Computed values

compound & symmetry & functional & H adsorption energy (RPBE) [eV] & RPBE adsorption energy of OH [eV] & difference in adsorption energy (H minus OH) calculated with the RPBE functional [eV] \\
\hline
(101)-oriented YCoSn surface & Pnma & RPBE & -0.85 & -1.63 & 0.78 \\